formula & space group & case & theory & result \\
\hline
FeVMoO$_{7}$ (iron vanadium molybdenum oxide) & P$\bar{1}$ & - & harmonic phonons in HSE06 (as a correction to r2SCAN's, with PBEsol+U's Born charges) & mean frequency of V's vibrations by HSE06 427 cm⁻¹ \\
HfMoO$_{4}$ & P2/c & - & r2SCAN0 & formation energy -2.91 eV per atom \\
BaCdF$_{4}$ & I4$_{1}$/amd & - & G0W0@r2SCAN & electrons' onset of fast impact ionisation by G0W0 13.76 eV; calculated band gap by G0W0, as the ionisation rates use it 7.81 eV; lifetime of electrons 15 eV above the conduction bottom by G0W0 5.27 fs \\
CaGe$_{3}$La & Fmmm & - & r²SCAN & ratio of the second-greatest to the greatest of the three principal plasma energies 0.87; share of sunlight that a flat surface absorbs 55 %; transmittance of daylight through a film 200 nm thick 0.00 %; plasmonic quality −ε1/ε2 at 555 nm 0.00; reflectance at 555 nm 44 %; contrast of the reflectance between polarisations at 555 nm 13 points \\
HgSe$_{3}$Zn$_{2}$ & Cc & temperature: 300, mass of: Hg, mass: 65.4 & Boltzmann equation in the hybrid HSE06, with Hg's mass set to 65.4 & mean lattice thermal conductivity at 300 K by the Boltzmann equation in HSE06, with one element's mass changed 4.63 W/(m K); lattice thermal conductivity in its best direction at 300 K by the Boltzmann equation in HSE06, with one element's mass changed 4.86 W/(m K); lattice thermal conductivity in its worst direction at 300 K by the Boltzmann equation in HSE06, with one element's mass changed 4.38 W/(m K); ratio of the best direction's lattice thermal conductivity to the worst's at 300 K by the Boltzmann equation in HSE06, with one element's mass changed 1.11; mean lattice thermal conductivity with one isotope of each element at 300 K by the Boltzmann equation in HSE06, with one element's mass changed 4.69 W/(m K); mean width of the phonons, as a share of their frequency, at 300 K by the Boltzmann equation in HSE06, with one element's mass changed 2.00 % \\
F$_{4}$NiSn & P-1 & (001) facet & r2SCAN+U & surface energy 0.17 J/m² \\
La$_{2}$O$_{5}$Sr$_{2}$ & Cmcm & - & HSE & net magnetic moment 0.00 μB per atom \\
Ba8Fe8O21 & P1 & - & r2SCAN+U & largest atomic moment 3.88 μB; magnetisation 0.00 T; lead of parallel spins over the best other order -152 meV per magnetic atom \\
Br$_{3}$Cr & P6$_{3}$/mcm & temperature: 300, mass of: Cr, mass: 96.0 & Boltzmann equation in r2SCAN+U+rVV10, with Cr's mass set to 96 & mean width of the phonons, as a share of their frequency, at 300 K by the Boltzmann equation in r2SCAN+U, with one element's mass changed 1.14 %; share of the lattice thermal conductivity that is tunnelling between modes at 300 K by the Boltzmann equation in r2SCAN+U, with one element's mass changed 1.01 %; share of the heat-carrying phonons' scattering that is by four-phonon collisions at 300 K by the Boltzmann equation in r2SCAN+U, with one element's mass changed 25.8 %; free path beyond which half of the heat is carried at 300 K by the Boltzmann equation in r2SCAN+U, with one element's mass changed 25.1 nm \\
defect chalcopyrite Ga$_{2}$HgTe$_{4}$ & I-4 & temperature: 300, mass of: Hg, mass: 65.4 & Boltzmann equation in r2SCAN, with Hg's mass set to 65.4 & share of the lattice thermal conductivity that is tunnelling between modes at 300 K by the Boltzmann equation in r2SCAN, with one element's mass changed 2.00 %; share of the heat-carrying phonons' scattering that is by four-phonon collisions at 300 K by the Boltzmann equation in r2SCAN, with one element's mass changed 13.0 %; free path beyond which half of the heat is carried at 300 K by the Boltzmann equation in r2SCAN, with one element's mass changed 79.7 nm; lattice thermal conductivity along a at 300 K by the Boltzmann equation in r2SCAN, with one element's mass changed 2.81 W/(m K); lattice thermal conductivity along b at 300 K by the Boltzmann equation in r2SCAN, with one element's mass changed 2.81 W/(m K); lattice thermal conductivity along c at 300 K by the Boltzmann equation in r2SCAN, with one element's mass changed 3.35 W/(m K) \\
LiCuGa2Te4 & I-4 & temperature: 300, mass of: Li, mass: 108.0 & Boltzmann equation in r2SCAN+rVV10, with Li's mass set to 108 & share of the lattice thermal conductivity that is tunnelling between modes at 300 K by the Boltzmann equation in r2SCAN, with one element's mass changed 2.00 %; share of the heat-carrying phonons' scattering that is by four-phonon collisions at 300 K by the Boltzmann equation in r2SCAN, with one element's mass changed 14.0 %; free path beyond which half of the heat is carried at 300 K by the Boltzmann equation in r2SCAN, with one element's mass changed 131.0 nm; lattice thermal conductivity along a at 300 K by the Boltzmann equation in r2SCAN, with one element's mass changed 4.39 W/(m K); lattice thermal conductivity along b at 300 K by the Boltzmann equation in r2SCAN, with one element's mass changed 4.39 W/(m K); lattice thermal conductivity along c at 300 K by the Boltzmann equation in r2SCAN, with one element's mass changed 4.41 W/(m K) \\
Al2SiTe & I-42d & - & r²SCAN & lattice thermal conductivity along c at 300 K by the Boltzmann equation in r2SCAN 14.81 W/(m K) \\